- Fe3PtPd3Ni5 (Pm): DFT-PBEsol mean density of states in a window of roughly ±0.4 eV centred on EF 0.917 states/eV per atom, spin polarization near EF -58.40 %, largest on-site spin moment 3.088 Bohr magnetons
- MoPt2Si3 (Pmc2_1): r2SCAN+rVV10 mean density of states in a window of roughly ±0.4 eV centred on EF 0.194 states/eV per atom
- HfRhCuAl (F-43m), Zr on the Hf site, 1/8 substitution: DFT-PBEsol mean density of states in a window of roughly ±0.4 eV centred on EF 0.576 states/eV per atom
- MoN (P6_3/mmc), Zr on the Mo site (site 1 of 2), 1/36 substitution: hybrid DFT (HSE06) mean density of states in a window of roughly ±0.4 eV centred on EF 0.290 states/eV per atom
- full-Heusler LiIrGa2, neutral Ga antisite on the Ir site, 32-atom host supercell: SCAN mean density of states in a window of roughly ±0.4 eV centred on EF 0.321 states/eV per atom
- VNi2Zn (P4/mmm), Hg on the Zn site, 1/8 substitution: OFR2 mean density of states in a window of roughly ±0.4 eV centred on EF 0.735 states/eV per atom
- WNiRu3 (Cm): DFT-PBEsol mean density of states in a window of roughly ±0.4 eV centred on EF 0.875 states/eV per atom, ΔH_mix relative to WNi4 (I4/m) and WRu4 (I4/m) 22.75 meV atom⁻¹
- PdAu4Sn (P-1): SCAN+rVV10 mean density of states in a window of roughly ±0.4 eV centred on EF 0.331 states/eV per atom
- ScMnGe (I4/mmm): DFT (r2SCAN) mean density of states in a window of roughly ±0.4 eV centred on EF 0.733 states/eV per atom, spin polarization near EF -24.42 %, largest on-site spin moment 3.909 Bohr magnetons
- ZnMnAsO (P4/nmm), neutral O interstitial, 32-atom cell: hybrid DFT (HSE06) mean density of states in a window of roughly ±0.4 eV centred on EF 0.195 states/eV per atom, spin polarization near EF 17.91 %, largest on-site spin moment 4.244 Bohr magnetons
- MgZnAl (P31m), neutral missing Zn atom (next to 6 Al and 3 Mg), 27-atom host supercell: MN15-L mean density of states in a window of roughly ±0.4 eV centred on EF 0.359 states/eV per atom
- B8 AlP, Ir on the Al site, 6.25% Ir doping: HISS mean density of states in a window of roughly ±0.4 eV centred on EF 0.066 states/eV per atom
- NbV4B6 (Cmmm), Fe on the vanadium site (site 2 of 2), 1/16 substitution: DFT (r2SCAN) mean density of states in a window of roughly ±0.4 eV centred on EF 0.339 states/eV per atom, spin polarization near EF -0.38 %, total spin moment ms of the cell 2.966 Bohr magnetons, largest on-site spin moment 2.399 Bohr magnetons
- Mg9CdAu6 (P1), pair in the middle configuration: DFT-PBEsol (remark: doubtful) mean density of states in a window of roughly ±0.4 eV centred on EF 0.320 states/eV per atom, energy change ΔE on forming the pair from isolated defects 0.120 eV
- Pt2Te3 (R-3m), Ga on the Pt site (next to 6 Te), 6.25% Ga doping: MS-B86bl mean density of states in a window of roughly ±0.4 eV centred on EF 0.333 states/eV per atom
- Sc5SiS5 (C2/m): vdW-DF2 mean density of states in a window of roughly ±0.4 eV centred on EF 0.240 states/eV per atom
- Sc3Te4 (Cmmm), neutral missing Sc atom (site 2 of 2), 28-atom host supercell: DFT (r2SCAN) mean density of states in a window of roughly ±0.4 eV centred on EF 0.209 states/eV per atom
- NbMo4Pt2Cu (P-4m2): r2SCAN+rVV10 mean density of states in a window of roughly ±0.4 eV centred on EF 0.723 states/eV per atom
- Y2Co2Ga (C2/c): DFT (r2SCAN) mean density of states in a window of roughly ±0.4 eV centred on EF 0.761 states/eV per atom, spin polarization near EF -21.62 %, Voigt–Reuss–Hill shear modulus 38.20 GPa, aggregate Young's modulus Y (VRH) 100.4 GPa, largest on-site spin moment 0.831 Bohr magnetons, VRH Poisson's ratio 0.314
- YRuSi (P4/nmm): r2SCAN+rVV10 mean density of states in a window of roughly ±0.4 eV centred on EF 0.591 states/eV per atom
- HfGa2-type TiAl2: DFT (LDA) mean density of states in a window of roughly ±0.4 eV centred on EF 0.431 states/eV per atom
- Ni5Au (Cmmm): AM05 mean density of states in a window of roughly ±0.4 eV centred on EF 1.551 states/eV per atom, spin polarization near EF -60.12 %, largest on-site spin moment 0.567 Bohr magnetons
- Ca4RhAg3 (R-3m), Pd on the Rh site, 1/4 substitution: DFT-PBEsol mean density of states in a window of roughly ±0.4 eV centred on EF 0.517 states/eV per atom
- WAl12 (Im-3): DFT-PBEsol mean density of states in a window of roughly ±0.4 eV centred on EF 0.343 states/eV per atom